{"formula": "amorphous InGaZnO4 of low density (5.24 g/cm³)", "case": "O atom (bonded to 2 In and 2 Zn; 3.43 Å from the defect) at interstitial H (charge +1; as a hydroxyl; nearest metals Zn at 2.6 Å, In at 2.6 Å, In at 2.7 Å, Zn at 2.9 Å and Zn at 3.1 Å)", "xc": "LAK on r2SCAN geometries", "remark": "such values missed their lab check; a learned potential made the glass", "¹⁷O quadrupole coupling constant (C_Q) [MHz]": 1.91}